Computed values

formula & space group & case & method & remark & result \\
\hline
Mg/Hf co-substituted wurtzite-type AlN with cation fractions x_Mg = 12.5% and x_Hf = 12.5% and the dopants successively filling adjacent cation planes normal to [0001] & - & stress-free, Al36Mg6Hf6N48 cell & r²SCAN+rVV10 & - & effective coordination number of N 3.9; mean bond length of N 1.931 Å \\
gaseous Al(CH3)3 & - & - & HSE06-D3(BJ)//r²SCAN+rVV10 & only r2SCAN+rVV10 has a lab check's verdict & dimerisation energy (per dimer, negative if bound) -1.05 eV \\
β-Si$_3$N$_4$(0001) with 6.0 × 10¹⁴ cm⁻² OH and 6.0 × 10¹⁴ cm⁻² NH & - & reaction Mo(MeCp)(CO)2(NO) → Mo(MeCp)(CO)(NO)* + CO (Mo(MeCp)(CO)2(NO) = dicarbonyl(methylcyclopentadienyl)(nitrosyl)molybdenum), 1.50 nm² cell & ωB97M-V//r²SCAN+rVV10 & r2SCAN+rVV10 missed its lab check on barriers; a lower path may exist; the slab has a lower form & activation barrier (from the adsorbed state) 1.35 eV; transition-state energy (relative to the separated reactants) 0.47 eV \\
O$_2$ adsorbate on the clean (110) face of rutile-structured TiO$_2$ & - & coverage 0.87 per nm², intact & HSE06-D3//r²SCAN+rVV10 & not checked against measurements; depends on the slab's thickness & adsorption energy (negative if bound) -0.20 eV \\
Mo native oxide, modeled as a-MoO$_3$ with 4.1 OH/nm² & - & tetrakis(dimethylamido)hafnium adsorbed on a full inhibitor layer of ethanol (bound by EtOH + OH* → C2H5O* + H2O; 3.4 per nm²), less one molecule per cell,, 1.46 nm² cell & r²SCAN+rVV10 & a structure isn't fully relaxed; one patch of a glass that a learned potential made & shortest distance from the molecule's Hf to the surface's O 2.15 Å; height of the precursor's Hf above the undisturbed layer's top heavy atom -0.1 Å; net Bader charge of the adsorbed molecule 0.91 e \\
interstitial O$_2$ molecule in a-InGaZnO of composition In:Ga:Zn = 5:1:3 & - & charge -2, as a peroxide ion, with O bonded to In at 2.10 Å, In at 2.21 Å, and O bonded to In at 2.19 Å, In at 2.24 Å, In at 2.44 Å & r²SCAN & a learned potential made the glass & O-O bond length 1.452 Å; highest harmonic wavenumber of the defect's atoms, with the host held 936 cm-1; mean Bader charge of that O -0.71 e \\
melt-quenched amorphous InGaZnO$_4$ (quench rate 270 K/ps) & - & O atom (bonded to 1 In and 2 Ga; 3.59 Å from the defect) at interstitial H (charge -1; as a hydroxyl; nearest metals Ga at 2.3 Å, Ga at 2.8 Å, In at 3.3 Å, In at 3.3 Å and In at 3.6 Å) & r²SCAN & not checked against measurements; a learned potential made the glass; metals trap two of the electrons, and in HSE06 such forms are almost never as stable as charge +1; without the cell's charged background, about 0.2 eV higher per unit of positive charge; with the core hole its sign may differ & initial-state O 1s binding-energy shift (relative to its element's mean in the defect-free film) 0.39 eV; initial-state O 1s binding-energy shift (relative to the same atom without the defect) -0.02 eV \\
gaseous GeMe3(NHMe)⁺ & - & doublet, cation of: trimethyl(methylamino)germane & ωB97X-D3(BJ) & - & Ge-C distance (center to ligand) 1.931 Å; Ge-N distance 1.995 Å; smallest C-Ge-C angle 115 degrees; largest C-Ge-C angle 117 degrees; smallest C-Ge-N angle 101 degrees; largest C-Ge-N angle 102 degrees \\
the gas-phase reaction InMe3(py) → InMe3 + pyridine & - & py: pyridine & a collision-limit estimate on CCSD(T)//PBE0-D3(BJ) & not checked against measurements & log10 of an upper bound on the high-pressure rate constant in s⁻¹ (200 °C) 9.7; log10 of an upper bound on the high-pressure rate constant in s⁻¹ (300 °C) 11.1; log10 of an upper bound on the high-pressure rate constant in s⁻¹ (400 °C) 12.1 \\
reactant complex of the gas-phase reaction Al(CH3CH(CH3)O)(CH3)2 + SiH(NH2)3 → AlH(CH3CH(CH3)O)(CH3) + Si(CH3)(NH2)3 & - & singlet; second reactant: a molecular model of a hydride on nitride; surface modeled: silicon nitride & ωB97X-D3(BJ) & - & entropy at 298 K and 1 bar relative to the separated reactants -201.4 J/(mol K); Al-N distance (additional bond between the two reactants) 2.03 Å; Al-N Mayer bond order (additional bond between the two reactants) 0.55; total Hirshfeld charge on the first reactant's atoms -0.25 e \\
aqueous-phase oxidation by peroxyacetic acid of the Si-Si bond in silicon modeled as a Si(SiH$_3$)$_2$(OH)-SiH$_3$ cluster & - & 3 further explicit waters, etchant at 1 mol/L, multistep oxidation & DLPNO-CCSD(T)/CBS//B3LYP-D4 plus ωB97M-V/SMD solvation & this method missed its lab check & Gibbs energy barrier at 25 °C (largest rise from the reactants or any minimum reached first) 98.8 kJ/mol; log10 of the Eyring rate per bond in s⁻¹ (25 °C, 1 mol/L of etchant) -4.5 \\
silicon (Si) & - & $\mathrm{Al_{Si}}$-$\mathrm{O_{i}}$ pair, charge 0, spin 1/2, about Cs symmetry, nucleus: Al with 1 O at 1.69 Å and 3 Si at 2.39 to 2.55 Å, part of the defect, 2.55 Å from the atom with the most spin & r²SCAN on HSE06 geometries & this charge is never the stable one; probably depends on the cell's size; sensitive to the k-mesh & quadrupole coupling eQVzz/h of ²⁷Al 12.7 MHz; net spin on the atom (in its Voronoi cell) 0.091 electrons \\
gas-phase reaction CH3CH(CH3)NCHCHNH → CH3CHCH3 + NHCHCHN & - & - & r²SCAN+rVV10//PBE0-D3(BJ) & not checked against measurements & reaction enthalpy at 298 K 290.5 kJ/mol \\
SiHCl$_3$* → SiCl$_3$* + H* on the Mo/Si-terminated (110) surface of tetragonal MoSi$_2$ & - & - & harmonic transition-state theory on rev-vdW-DF2 & this method missed its lab check on barriers; the saddle is mainly another motion than the bond's breaking & log10 of the forward rate constant in s⁻¹ (200 °C) 10.7; log10 of the forward rate constant in s⁻¹ (300 °C) 11.0; log10 of the forward rate constant in s⁻¹ (400 °C) 11.1; log10 of the backward rate constant in s⁻¹ (300 °C, per site at unit coverages) 10.3; log10 of the reaction probability per collision from the gas (300 °C) 0.0 \\
reaction [MoO$_2$F$_3$(OH)]²⁻ + HF ⇌ [MoO$_2$F$_4$]²⁻ + H$_2$O in aqueous solution & - & - & PBE0-D3(BJ)/SMD//B3LYP-D4 with no outer waters & not checked against measurements, and ωB97M-V/SMD's mean absolute error on binding constants is 8.1 log units & log10 of the equilibrium constant at 25 °C 7.8 \\
Ir(111) with one top-layer Ir atom replaced by C & - & C relaxes off the site & rev-vdW-DF2 & metastable, as the impurity lies lower away from the site & height of C above the clean surface's top atoms -0.86 Å; displacement of C from the lattice site 1.78 Å; distance from C to the nearest Ir 2.00 Å; Bader charge of C -0.50 e; largest displacement of a host atom 0.20 Å \\
CCHC adsorbed on Rh(111) already carrying 13.9 O adatoms per square nanometre & - & 1.01 nm² cell & optB88-vdW//rev-vdW-DF2 & the same calculation in rev-vdW-DF2 missed its lab check on clean surfaces; the surface itself rearranges; the layer rearranges into a higher form than its reference, and a lower one may exist; an adsorbed state may be short-lived & formation energy (against CH4(g) and H2(g)) 7.28 eV; change in adsorption energy from the clean surface (positive if weaker) 3.28 eV \\
aqueous cleavage of the Si-C bond of SiF-CH2 at a corner of the cage Si4(CH2)6, whose other corners bear H (a cluster model of SiC) by acid hydrolysis with H3O⁺ & - & 3 further explicit waters, etchant at 1 mol/L, direct path with no adduct & ωB97M-V/SMD//B3LYP-D4 & this method missed its lab check; probably too high, as the hydronium must stay beside the bond & gas-phase electronic part of the Gibbs energy barrier at 25 °C 68.2 kJ/mol; continuum solvation part of the Gibbs energy barrier at 25 °C 65.6 kJ/mol; zero-point part of the Gibbs energy barrier at 25 °C -2.0 kJ/mol; thermal enthalpy part of the Gibbs energy barrier at 25 °C 5.6 kJ/mol; entropic (-TΔS) part of the Gibbs energy barrier at 25 °C 41.5 kJ/mol \\
gas-phase reaction SiH4 + H2S → SiH3(SH) + H2 & - & - & PBE0-D3(BJ) & not checked against measurements; the barrier from the reactants' complex may be much higher & activation enthalpy at 298 K (one step, from separated reactants) 179.3 kJ/mol; activation entropy at 298 K and 1 bar (one step, from separated reactants) -120 J/(mol K) \\
loss of one Cl atom from adsorbed Al(CH$_3$)$_2$Cl to the Al/Ir-terminated IrAl(110) surface, leaving Al(CH$_3$)$_2$* and Cl* & - & - & r²SCAN+rVV10//rev-vdW-DF2 & this method puts whole depositions too far uphill & reaction energy (each species adsorbed separately) 0.23 eV \\
zinc blende boron nitride & - & point defect $\mathrm{H_{i}}$, charge -1, no free-carrier scattering, 1e20 defects/cm³ & r²SCAN + T-matrix and Boltzmann transport & this method missed its lab check on dopants that give free carriers; the defect's scattering is probably a little low & lattice thermal conductivity at 300 K (free paths limited by boundaries to 20 nm) 55.8 W/(m K); lattice thermal conductivity at 300 K (free paths limited by boundaries to 100 nm) 134 W/(m K); lattice thermal conductivity at 300 K (free paths limited by boundaries to 1000 nm) 250 W/(m K) \\
polar o-phase of Hf$_{0.5}$Zr$_{0.5}$O$_2$ (space group Pca2_1) doped with Nb at 12.5% of cation sites and charge-balanced by vacancies on 3.12% of cation sites & - & stress-free, one quasi-random Zr14Hf13Nb4O64 cell, lowest unconstrained path found for polarization reversal in 32 formula units & HSE06 on r²SCAN+rVV10 geometries & not checked against measurements & switching barrier 35.1 meV per formula unit \\
rutile TiO2 with 1 Ge for Ti in 8 formula units & - & (101) film clamped to the lattice of RuO2, space group P-1, the ideal rutile cell's axes & GGA-PBEsol & the same calculation in r2SCAN+rVV10 missed its lab check; r2SCAN+rVV10 missed a lab check of how strain shifts anatase's soft mode; undoped rutile TiO2 comes out much too soft & soft-mode frequency along a 78 cm-1; soft-mode frequency along b 78 cm-1; soft-mode frequency along c 103 cm-1; soft-mode share of the ionic permittivity along a 0.27; soft-mode share of the ionic permittivity along b 0.20; soft-mode share of the ionic permittivity along c 0.45 \\
gas-phase reaction SiH2I2 → SiI2 + H2 & - & - & CCSD(T)//PBE0-D3(BJ) & the same calculation in ωB97M-V missed its lab check & activation enthalpy at 298 K (one step) 263.2 kJ/mol \\
Ge$_3$LiSr$_2$ & Fmmm & r2SCAN structure, axes a < b < c & PBEsol + Boltzmann transport with a constant relaxation time & the same calculation in r2SCAN missed its lab check on Hall coefficients for a constant mean free path; the mean Hall coefficient's sign depends on the scattering that is assumed; so anisotropic that a polycrystal's value can lie far from the mean & ordinary weak-field Hall coefficient at 295 K (negative if electron-like) (field along a) -0.562 ×10⁻¹⁰ m³/C; ordinary weak-field Hall coefficient at 295 K (negative if electron-like) (field along b) -26.1 ×10⁻¹⁰ m³/C; ordinary weak-field Hall coefficient at 295 K (negative if electron-like) (field along c) 27.9 ×10⁻¹⁰ m³/C; ordinary weak-field Hall coefficient at 295 K (negative if electron-like) (averaged over directions) 0.414 ×10⁻¹⁰ m³/C \\
acid hydrolysis reaction of Si(OH)$_3$-OAl(OH)$_2$(H$_2$O) with H$_3$O⁺ (aqueous Si–O cleavage, Al silicate cluster model) & - & 3 further explicit waters, etchant at 1 mol/L, associative path & LC-ωPBE-D3(BJ)/SMD//B3LYP-D4 & this method missed its lab check; in ωB97M-V/SMD it lies below a neighboring minimum, so is no barrier from that side; includes the metal's uptake of water; the metal may hold too few waters; forms with a further bridge, which can be much lower, were left out & Gibbs energy of the first transition state relative to the separated reactants (Si-O forms and 2 H transfers, 25 °C) 46.9 kJ/mol \\
V_O filled by two H in amorphous In-Ga-O, In:Ga = 1:2 & - & mean over sites & HSE06 + transition-state theory with r²SCAN prefactors & a learned potential made the glass; not checked against measurements; a larger cell would probably lower r2SCAN's barrier at some sites & log10 of the lowest-barrier hop's rate per second (charge 0, from two H on metals to one H on metal and a hydroxyl, at 100 °C) -3.2; log10 of the lowest-barrier hop's rate per second (charge 0, from two H on metals to one H on metal and a hydroxyl, at 250 °C) 1.5; log10 of the lowest-barrier hop's rate per second (charge 0, from two H on metals to one H on metal and a hydroxyl, at 400 °C) 4.1 \\
a Ga dangling bond (backed by two As and one O) near the interface of Al2O3 on cation-terminated In0.5Ga0.5As(001) & - & 0.5 Å into the In0.5Ga0.5As from interface 2, the lower cation-terminated (001) face of In0.5Ga0.5As against Al2O3, total charge +1, reaction: Ga-H + H on an anion → bare Ga + H2 & HISS + transition-state theory with a kT/h prefactor & one path at one site in one model; not checked against measurements & log10 of the zero-point-corrected forward rate per second (at 125 °C) 0.7; log10 of the zero-point-corrected forward rate per second (at 400 °C) 5.9; log10 of the zero-point-corrected reverse rate per second (at 125 °C) 8.2; log10 of the zero-point-corrected reverse rate per second (at 400 °C) 10.4 \\
polar o-ZrO$_2$ with 3.12% of the cations replaced by Mg and 1.56% of the O sites left vacant as compensation & - & (111) film at +1% biaxial strain, one quasi-random Zr31MgO63 cell, uniform polarization reversal through the tetragonal structure & LDA & not checked against measurements & switching barrier 22.6 meV per formula unit; energy of the reversed state relative to the start, with the dopants left in place 6.2 meV per formula unit; spontaneous polarization (half the charge switched along c) 49.3 μC/cm² \\
amorphous In-Ga oxide (In:Ga = 1:5) & - & O atom (bonded to 1 In and 2 Ga; 3.31 Å from the defect) at an O vacancy holding one H (charge -1; as H on metal; the missing O was bonded to 3 Ga; nearest metals Ga at 1.6 Å, In at 1.8 Å, Ga at 2.1 Å, Ga at 3.1 Å and Ga at 3.4 Å) & r²SCAN & not checked against measurements; a learned potential made the glass; metals trap two of the electrons, and in HSE06 such forms are almost never as stable as charge +1; without the cell's charged background, about 0.2 eV higher per unit of positive charge; with the core hole its sign may differ & initial-state O 1s binding-energy shift (relative to its element's mean in the defect-free film) 0.21 eV; initial-state O 1s binding-energy shift (relative to the same atom without the defect) -0.14 eV \\
CH$_3$C(O)O* dissociation to CH$_2$C(O)O* + H* at the (321) surface of molybdenum & - & - & optB88-vdW//rev-vdW-DF2 & not checked against measurements & reaction energy (each species adsorbed separately) -0.15 eV \\
gaseous HfF4(OMe2) & - & name: (dimethyl ether)tetrafluorohafnium & PBE0-D3(BJ)//ωB97X-D3(BJ) & not checked against measurements; the ion is at best metastable & anion vertical detachment energy 1.70 eV \\